r2SCAN+D3(BJ)-ATM predicts that In₂Sc₄Y₂PN (space group I4/mmm, No. 139) (remark: doubtful: the cell and its end members may not have kept one structure) has a formation energy referenced to the P4/mmm phases of YSc₂InN and YSc₂InP of -6.973 meV atom⁻¹.